Simulation summary

We ran PBE on Hf₃ZrS₄Te₄ in Cm, #8 and found that its N(E) within ~0.4 eV of EF is 0.204 states/eV per atom.